DFT results

A pair made of C-site N and an O interstitial in 4H-SiC (4H polytype, charge 0, spin 1/2, on the quasi-cubic site of C, about Cs symmetry, nucleus: Si with 1 N at 1.81 Å and 3 C at 1.87 Å, 2.73 Å from the atom with the most spin) was studied in PBEsol on HSE06 geometries (remark: this charge is never the stable one), where its ∫(ρ↑ − ρ↓) dV over the atom's Voronoi cell equals 0.054 electrons.

Within HSE06 (relaxed in HSE06), interstitial O in amorphous In-Zn oxide (In:Zn = 5:1) (at a site where it rests at charge 0 as a peroxide ion, with O bonded to In at 2.24 Å, In at 2.26 Å, In at 2.48 Å, and O bonded to Zn at 1.99 Å, In at 2.16 Å, In at 2.47 Å, Fermi level at the conduction band minimum, against ½O2) (remark: a learned potential made the glass; not checked against measurements, and a related check on crystals missed; one site in one model; a lower form of another sort isn't counted) is found to have an E_form, charge state -1 of 0.47 eV.

e + GaClI → I + GaCl+ + 2e (dissociative ionization, gas phase) was studied in CCSD(T)//ωB97X-D3(BJ) (remark: not checked against measurements), where its 0 K thermochemical threshold energy equals 10.74 eV.

e + SiH(NH₂) → H + Si(NH₂)+ + 2e (dissociative ionization, gas phase) was studied in CCSD(T)//ωB97X-D3(BJ) (remark: not checked against measurements), where its 0 K thermochemical threshold energy equals 10.03 eV.

Within B2GP-PLYP-D3(BJ)//ωB97X-D3(BJ), the gas-phase dissociative electron attachment e⁻ + Ge(tBu)Cl3 → GeCl3 + tBu⁻ (remark: not checked against measurements) is found to have a 0 K thermochemical threshold energy of 3.33 eV.

an extra Ca atom in hydrogenated amorphous silicon carbide (SiC:H) with 42% H (charge +2, mean over cells' lowest sites) was studied in DFT (r2SCAN) (remark: this method missed its lab check; the glass is a bond-switching model), where its dNN of Ca equals 2.14 Å.

N-site As in c-BN was studied in r2SCAN with HSE06 band edges (remark: the host's gap may be too narrow), where its (2+/+) charge transition level above the VBM equals 0.33 eV, its (2+/+) charge transition level below the CBM equals 5.46 eV, its (+/0) charge transition level above the VBM equals 1.08 eV and its (+/0) charge transition level below the CBM equals 4.71 eV.

the gas-phase ion-pair formation e⁻ + ZrCp(OH) → ZrCp⁺ + OH⁻ + e⁻ was studied in r2SCAN-D4//ωB97X-D3(BJ) (remark: not checked against measurements), where its 0 K thermochemical threshold energy equals 9.40 eV.

A Si interstitial in trigonal N1 Nb2 [P3̄1m, #162] was studied in PBEsol on r2SCAN geometries (remark: not checked against measurements; a lower, disordered structure isn't counted; it pushes an atom of N off its site), where its Si defect formation energy (reference: elemental bulk Si) equals 3.26 eV.

Ga-site Tc in monoclinic Ga1 In1 O4 Zn1 [P2/m, #10] (Ga and Zn ordered in rows, charge +2, spin 1, about Cs symmetry, nucleus: In with 6 O at 2.13 to 2.26 Å, 3.67 Å from the atom with the most spin, mean of 2 alike) was studied in hybrid DFT (HSE06) (remark: the sign means little, as η is near 1), where its ¹¹⁵In nuclear quadrupole coupling constant equals 157 MHz and its quadrupole asymmetry parameter equals 0.96.

Cl on O's site in amorphous In-Ga oxide (In:Ga = 1:1) (mean over sites) was studied in DFT (r2SCAN) (remark: a learned potential made the glass; not checked against measurements; some of its traps are shallow in r2SCAN, and may ionise in a larger cell), where its (+/-) charge transition level below the CBM equals -0.92 eV.

Within LC-ωPBE-D3(BJ)/SMD//B3LYP-D4, HF attack on SiH₂(NH₂)–NHSiH₃ (molecular model of hydrogen-rich SiN_x or polysilazane) in water with cleavage of the Si–N bond (3 further explicit waters, etchant at 1 mol/L, an alternative to the lowest path found, associative path) (remark: this method missed its lab check; ωB97M-V's Si-N barriers are far below those from measured etch rates) is found to have a Gibbs free energy of activation ΔG‡ at 25 °C for the greatest climb from the reactants or any previously reached minimum of 71.0 kJ mol⁻¹.